ordered GaP₀.₅As₀.₅, film with its surfaces parallel to the (100) planes, thickness ≈ 8 Å, indexed as {11-20} in the underlying hexagonal cell, Sb substituted for the outermost As; HSE06@PBE; E_vac − E_VBM: 5.52 eV
Cd2HgS3 in P3m1, Cu substituting for Hg, 1 in 4; PBE (remark: doubtful); net spin magnetization integrated over the cell: 0.444 μ_B; maximum local spin moment: 0.147 μ_B